Simulation summary

crystal & space group & system & method & remark & result \\
\hline
wurtzite AlN & P63mc & Hf on Al's site, charge -1, spin 1, about Cs symmetry, nucleus: Al with 4 N at 1.81 to 1.90 Å, 3.24 Å from the atom with the most spin, mean of 2 alike & DD-PBE0 on HSE06 geometries & the ground state is unsure; the sign means little, as η is near 1 & ²⁷Al nuclear quadrupole coupling constant (NQCC) 3.53 MHz \\
surface-fluorinated ($\bar{1}$11)-oriented monoclinic HfO$_2$ (fluorine areal density 18.3 nm⁻²) & - & N atom (bonded to 3 H, and to Hf of the surface; donating an H bond to F) of intact adsorbed NH3, 0.76 nm⁻² coverage & r2SCAN ΔSCF on r2SCAN+rVV10 geometries & not checked against measurements; the surface is metastable, as it has a lower form; a bond of the surface opens & N 1s core-level shift with respect to N bound to 3 H atoms in gaseous NH$_3$ 1.36 eV; N 1s initial-state shift vs. N bound to 3 H in NH$_3$(g) 3.18 eV; core-hole screening part of the N 1s CLS relative to N coordinated to 3 H in an isolated NH$_3$ molecule -1.82 eV \\
4H-SiC & - & Pt interstitial defect (Pt$_{\mathrm{i}}$), 4H polytype, charge +1, spin 1/2, about C1 symmetry, nucleus: C with 4 Si at 1.88 to 1.90 Å, 2.99 Å from the atom with the most spin & r2SCAN on HSE06 geometries & in a test radical the isotropic part was over 25% off the all-electron value & A$_{iso}$(¹³C) 23.6 MHz; anisotropic ¹³C HFC A$_{aniso}$ (A∥ = A$_{iso}$ + 2A_aniso) 3.73 MHz \\
clean (2×2) adatom-reconstructed Si(111) surface, with rest atoms, after uptake of 10.4 F atoms/nm² & - & removal of one surface atom as SiF3(g), periodic surface cell, 1.53 nm² in area & RPBE//r2SCAN+rVV10 & not checked against measurements; a rebuilt layer, which a real surface needn't reach; an upper bound & ΔE$_{rem}$ (minimum over sites found, any ligands supplied by the surface) 2.49 eV \\
F-terminated α-Al$_2$O$_3$(0001) (10.2 F/nm²) & - & ligand transfer F* + AlCl2(CH3) → Cl* + AlFCl(CH3), which hands Cl to a top Al atom (originally bonded to 2 O and 2 F), periodic surface cell, 1.37 nm² in area & ωB97M-V//r2SCAN+rVV10 & not checked against measurements; the starting site has a lower form & energy of the most strongly bound state found relative to the separated reactants -1.96 eV; ΔE (most strongly bound state found → separated products) 1.89 eV \\
gallium zinc oxide (amorphous, 2 Ga per 1 Zn) & - & Ga atom (with a share of the trapped electrons; neighbours O at 1.87, 1.92 and 1.98 Å; nearest metal Ga at 2.45 Å; 1.82 Å from the defect) at an O vacancy holding one H (charge -1; as H on metal; the missing O was bonded to 3 Ga; nearest metals Ga at 1.7 Å, Ga at 1.8 Å, Ga at 2.2 Å, Zn at 2.9 Å and Ga at 3.1 Å) & HSE06 on r2SCAN geometries & such values missed their lab check; a learned potential made the glass; metals trap two of the electrons & C_Q (e²qQ/h) of ⁷¹Ga 25.5 MHz; asymmetry parameter of the nuclear quadrupole interaction 0.76 \\
a-InGaZnO$_4$ surface at a coverage of 6.9 OH/nm² & - & loss peak (mostly the O-H stretch of OH bonded to Ga and In) in the infrared difference spectrum (after less before, reacting groups only, field normal to the surface, 20 cm-1 line width) of the step O-H* + O-HfCl3* → (O)2HfCl2* + HCl (earlier: HfCl4 binds at O-H and loses Cl as HCl), computational cell 1.2 nm² in area & r2SCAN+rVV10 & not checked against measurements; one small patch, and a learned potential made the glass; the product may have lower forms & decrease in IR intensity per cell (single-line equivalent, matched by peak height) 18 km/mol \\
zircon (ZrSiO$_4$) & - & P-N pair (P$_{\mathrm{Si}}$–N$_{\mathrm{O}}$), charge 0, atom: P with 1 N at 1.56 Å and 3 O at 1.57 Å, part of the defect & r2SCAN ΔSCF & such values missed their lab check, which had only other elements & ΔE$_B$(P 2p) relative to P_Si (q = +1) -1.39 eV; initial-state P 2p binding-energy shift with respect to the P_Si defect with charge +1 -1.13 eV; P 2p XPS shift due to final-state effects (referenced to phosphorus substituting for silicon in the +1 charge state) -0.26 eV \\
amorphous In-Ga oxide (In:Ga = 3:1) & - & In atom (bonded to 5 O at 2.08 to 2.28 Å), defect-free, quenched sample 8 & HSE06 on r2SCAN geometries & such values missed their lab check, which had only other elements; a learned potential made the glass & C_Q(¹¹⁵In) -272 MHz \\
elementary step CH$_3$OH* → CH$_3$* + OH* over Mo/Si-terminated MoSi$_2$(110) (tetragonal phase) & - & - & r2SCAN+rVV10//rev-vdW-DF2 & not checked against measurements & Δ$_r$E for separately adsorbed species -0.79 eV \\
gas-phase proton-transfer reaction MoOCl$_3$ + H$_2$O$_2$ → MoO(OOH)Cl$_2$ + HCl & - & - & ωB97X-D3(BJ) & - & Mo–Cl bond distance (reacting bond, first reactant) 2.24 Å; Mo–Cl Mayer bond order in the first reactant (reacting bond) 1.09; Hirshfeld atomic charge on molybdenum in reactant 1 0.76 e; reacting H-O bond distance in reactant 2 0.97 Å; BO_Mayer(H–O) of the reacting bond in reactant 2 0.98 \\
interstitial O atom near the interface of an Al$_2$O$_3$ layer on Ge(001) & - & 0.1 Å into the amorphous Al2O3 from interface 2, the lower (001) face of Ge against Al2O3, bonded to 1 Al + 2 Ge at charge 0, bonded to 2 Ge at charge -2 & HSE06 & one site in one model; one charge is only metastable; includes a wider rearrangement of the stack; its rebonding leaves an atom further out short of a bond; the defect moves or rebonds away from this site; not converged with the cell's size; this method missed its lab check & (0/-2) charge transition level above the a-Al$_2$O$_3$ VBM 3.43 eV; E$_C$ − E$_t$ (0/-2, a-Al$_2$O$_3$) 2.01 eV \\